Simulation summary

We ran r2SCAN+rVV10 on the reaction Hf-N + H2 → Hf-H + H-N of one molecule with one Hf-N bond in amorphous Hf2Si2O5N2 (at one 2.01 Å bond picked for a low transition state, with the attacked Hf bonded to 3 O and 2 N, and the leaving N to 4 Hf at angles of 96°, 103° and 151° to the bond, at the transition state) (remark: a learned potential made the glass; the attacked bond doesn't fully break) and found that its imaginary-mode wavenumber with the rest of the host held rigid is 971 cm-1, its Hf(attacked)–N(leaving) distance is 2.09 Å, its d(Hf–H) between the attacked atom and the attacking atom from the molecule is 2.11 Å, its distance between the molecule's attacking and transferred hydrogen atoms is 0.98 Å and its leaving N–transferred H separation is 1.42 Å.